Calculated properties

crystal & space group & case & functional & remark & result \\
\hline
amorphous Cu65Al35 & - & melt-quenched & LDA on PBEsol geometries & one sample is partly crystalline; a learned potential made the glass & density of states at the Fermi level 0.23 states/(eV atom) \\
Al3Sc & #221 & freestanding 3.07-nm-thick (111)-oriented thin film, 13-atomic-layer slab, ordered H adsorption on the top side at a coverage of 3.5 × 10¹⁴ atoms/cm² & RPBE on rescaled r2SCAN geometries & - & density of states at the Fermi level (per atom of the conductor) 0.339 states/(eV atom) \\
TiSi2 & #70 & random distribution of titanium vacancies, c = 2.9/100 per lattice site, or 9% relative to Ti sites only & LDA on PBEsol geometries & - & density of states at the Fermi level 0.39 states/(eV atom) \\
TiC & #225 & Cl randomly substituted for C, c = 12.0/100 per lattice site, or 24% relative to C sites only & DFT (PBEsol) & - & density of states at the Fermi level 0.39 states/(eV atom) \\
NiSi & Pnma & free-standing 1.65 nm diameter [010] nanowire, 60 atoms per repeat, as Ni30Si30 & RPBE on rescaled r2SCAN geometries & partly reconstructed from the ideal cut & density of states at the Fermi level 0.472 states/(eV atom) \\
IrAl & Pm-3m & free-standing 1.06 nm thick (110) film, 5 atomic layers, with 7.9 Cl atoms/nm² adsorbed in an ordered layer on the top face & r2SCAN meta-GGA & - & density of states at the Fermi level (per atom of the conductor) 0.265 states/(eV atom) \\
NiAl & #221 & freestanding 0.61-nm-thick (110)-oriented thin film, 3-atomic-layer slab, ordered N adsorption on the top side at a coverage of 8.6 × 10¹⁴ atoms/cm² & RPBE on rescaled r2SCAN geometries & - & density of states at the Fermi level (per atom of the conductor) 0.634 states/(eV atom) \\
Ir & Fm-3m & free-standing 1.11 nm thick (111) film, 5 atomic layers & PBEsol + non-self-consistent spin-orbit coupling on rescaled r2SCAN geometries & - & density of states at the Fermi level 1.19 states/(eV atom) \\